* Ru(EtCp) adsorbed on Ru(10-15): rev-vdW-DF2 nearest-neighbor distance from adsorbate Ru to surface Ru 2.49 Å, minimum adsorbate–surface C–Ru distance 2.20 Å, longest intra-adsorbate C-C bond length 1.53 Å, length of the Ru–C bond in the adsorbed state 2.11 Å